Tetrakis(dimethylamido)hafnium adsorbed on a full inhibitor layer of 1-octanethiol (bound by OctSH + OH* → C8H17S* + H2O; 4.2 per nm²) on amorphous HfO2 with 6.7 OH per nm² (1.19 nm² cell) was studied in HSE06-D3(BJ)//r2SCAN+rVV10 (remark: not checked against measurements; one patch of a glass that a learned potential made), where its molecular adsorption energy (negative if bound) equals -0.65 eV.

Within optB88-vdW//r2SCAN+rVV10, MoCl5 adsorbed on a full inhibitor layer of butanethiol (bound by BuSH → C4H9S* + ½ H2; 6.1 per nm²) on bare W(110) (1.48 nm² cell) (remark: not checked against measurements; the adsorbed precursor is ionized, so this holds only at about one per cell) is found to have a molecular adsorption energy (negative if bound) of -1.51 eV.